Simulation summary

At the ωB97X level, LiScSn2O6 in R3 shows a calculated smallest direct gap of 9.347 eV. According to HSE06, CdZn3S3Se in R3m ([0001]–[11-20] shear strain: +3%) has a calculated smallest direct gap of 2.312 eV, an energy relative to the unstrained cell of 1.446 meV/atom and a shear stress of 0.699 GPa. At the rev-vdW-DF2 level, GeSiO4 in P21/c shows a calculated smallest direct gap of 3.237 eV. According to evGW0@r2SCAN, K2ScO6Cl in Fm-3m has a calculated smallest direct gap of 3.400 eV. According to HISS+SOC, ScBiO3 in Cc (+3% biaxial strain in the (100) plane, other dimensions held) has a calculated smallest direct gap of 4.377 eV. According to r2SCAN, Cs2Pt3Te4 in Fmmm has a calculated smallest direct gap of 1.443 eV. At the r2SCANh level, Ba3SiO in Imma (at 1.5 GPa) shows a calculated smallest direct gap of 0.502 eV. According to PBEsol, InAl4Sb5 in I-4 has a calculated smallest direct gap of 1.104 eV. According to r2SCAN, LaYO3 in P-3m1 (+2% axial strain along [0001] at fixed cross-section) has a calculated smallest direct gap of 4.491 eV. At the HSE06 level, Be3As2 in P6_3/mmc shows a calculated smallest direct gap of 2.769 eV. At the HSE06 level, KRb3Sr4Bi4 in I4mm (+3.6% (001) biaxial strain) shows a calculated smallest direct gap of 1.254 eV, an energy relative to the unstrained cell of 7.323 meV/atom and a mean in-plane stress, positive in tension of 0.636 GPa. According to PBEsol, Y2ScInN4 in Pmmm has a calculated smallest direct gap of 0.600 eV. According to SCAN+rVV10, MgLu2SiO6 in R-3 has a calculated smallest direct gap of 5.898 eV. At the PBEsol level, CdZn4Se4Te in Cm (at the lattice parameters of MgZn4Se4Te) shows a calculated smallest direct gap of 0.858 eV. At the HSE06 level, BaO in P6_3mc shows a calculated smallest direct gap of 3.775 eV. In experiments on BaO (NaCl type, Fm-3m), the smallest direct gap is 3.98 eV (single crystal, 2 K, direct gap at X point). At the r2SCAN+rVV10 level, Ti2Pt2TlSb in I-42d shows a calculated smallest direct gap of 0.878 eV. At the TASK level, YAgS2 in P2/m shows a calculated smallest direct gap of 3.136 eV. At the DD-PBE0 level, half-Heusler TaIrGe (+2.4% biaxial strain in (110), no Poisson relaxation) shows a calculated smallest direct gap of 1.772 eV. At the LDA level, HfSn2S3Se3 in R3 (at the lattice parameters of TiSn2S3Se3) shows a calculated smallest direct gap of 0.734 eV. According to HSE12s, BaMgAg2V2O8 in P-3 (ε_[1-100] = +2.25%, uniaxial) has a calculated smallest direct gap of 5.032 eV, an energy relative to the unstrained cell of 2.135 meV/atom and a uniaxial stress, positive in tension of 2.235 GPa. At the DD-r2SCANH level, Mg7ZnO8 in Pmmm shows a calculated smallest direct gap of 7.715 eV. According to M06-SX, In3AsSb2 in I-4m2 has a calculated smallest direct gap of 0.200 eV. According to HSE06, Al5Sb3As2 in Cm (+2.25% (001) biaxial strain) has a calculated smallest direct gap of 1.836 eV, an energy relative to the unstrained cell of 9.344 meV/atom and a mean in-plane stress, positive in tension of 2.446 GPa. At the PBE0+SOC level, In3PAsSb in C222_1 shows a calculated smallest direct gap of 0.973 eV.